TaVNbRu (P4mm) | HSEsol | theoretical electronic band gap: 0.0 eV
MgZnSe2 (R3m) | PET-OMat-S (machine-learned potential) | incompressibility: 49 GPa
Zr$_{2}$SnS$_{5}$Se (P3m1), under 1 GPa pressure | r²SCAN+D3(BJ) | lowest optical phonon frequency at Γ (imaginary shown as negative): 27.58 cm^-1
RbTaOBr$_{4}$ (C2) | DFT-LDA | theoretical electronic band gap: 2.0 eV
hcp In (P63/mmc) | vdW-DF-C09 (remark: doubtful) | average Fermi velocity: 13.01 10⁵ m/s
NbVO$_{5}$ (Ama2), (001) biaxial strain, ε$_{∥}$ = +3.6%, ε$_{⊥}$ = 0 | r2SCAN meta-GGA | mean NN distance: 1.714 Å | distance from vanadium to the closest atom in its first coordination shell: 1.720 Å | longest V–neighbour distance in the first coordination sphere: 1.725 Å
Na2PbSnCl6 (R3) | r²SCAN+SOC | E$_{form}$: -1.5 eV per atom
TiZn (P4/mmm) | WC | cell volume per atom: 15 A^3/atom
V$_{4}$Pt (R$\bar{3}$m) | PET-MAD-S 1.6 (machine-learned potential) | E$_{form}$: -0.3 eV per atom
ZrW$_{2}$S$_{2}$Se$_{4}$ (C2) | DFT (PBEsol) (remark: doubtful: it includes the strain energy of another functional's geometry) | E$_{form}$: -0.7 eV per atom
Sr$_{3}$Hg$_{2}$Mg$_{2}$P$_{4}$ (P$\bar{3}$m1) | r2SCAN meta-GGA | cell volume per atom: 25 A^3/atom
AgTaO3 (R-3c) | N12 | E$_{form}$: -2.0 eV per atom
CH2N4 (P1) | PBEsol+D3(BJ) | theoretical minimum direct energy gap: 5.135 eV
V$_{2}$Mn$_{3}$Al (Cmmm), -0.8% strain applied along the [100] axis | r2SCAN meta-GGA (remark: doubtful) | lowest optical phonon frequency at Γ (imaginary shown as negative): 138.7 cm^-1
InAlBP$_{3}$ (Cm), +1.2% strain applied along the [010] axis | DFT (PBEsol) | strain energy E$_{s}$: 1.081 meV atom⁻¹ | σ (uniaxial, tension positive): 1.582 GPa
In$_{2}$AlP$_{2}$As (P$\bar{3}$m1), at the lattice parameters of In$_{2}$AlP$_{2}$Sb | r2SCAN meta-GGA | mean NN distance: 2.737 Å | As-site bond length averaged over the 6 nearest neighbours: 2.946 Å
ZrPtSe$_{2}$Te$_{2}$ (P3m1), +1.5% strain applied along the [11$\bar{2}$0] axis | r2SCAN meta-GGA | theoretical electronic band gap: 0.0 eV
Ta$_{5}$Ru (Cmmm) | PET-OMat-S (machine-learned potential) | lowest optical phonon frequency at Γ (imaginary shown as negative): 97.41 cm^-1
SbRuF$_{6}$ (R$\bar{3}$) | HSE06 hybrid DFT (remark: doubtful: it relaxed to a cell whose proportions differ from the given one's by over 8%) | E$_{form}$: -2.0 eV per atom
RbCdAsBr$_{3}$Cl$_{3}$ (P1) | DFT (PBEsol) | total (electronic + ionic) dielectric constant: 13
Fe$_{2}$Zn$_{2}$Ge (P$\bar{3}$m1) | HSE06 hybrid DFT | theoretical electronic band gap: 0.0 eV
hexagonal CdSe, under 0.5 GPa pressure | GLLB-SC | theoretical electronic band gap: 1.5 eV; vs observed: CdSe (P63mc) at ambient pressure: band gap = 1.74 eV (300 K)
Ti3Te2Se (R32) | HISS | lowest optical phonon frequency at Γ (imaginary shown as negative): 108.2 cm^-1
CuAu-ordered CuInS$_{2}$, -1% isotropic strain within the (001) plane | HSE06 hybrid DFT | theoretical minimum direct energy gap: 1.227 eV | strain energy E$_{s}$: 1.113 meV atom⁻¹ | average in-plane stress (σ$_{xx}$ + σ$_{yy}$)/2 (tensile > 0): -0.833 GPa; vs observed: unstrained CuInS2 (tetragonal, I-42d): band gap = 1.5 eV (direct)